Calculated properties

PBEsol gives TaCoCuAl (Pmm2) (remark: without LO-TO splitting) a highest Γ-point phonon frequency of 352 1/cm.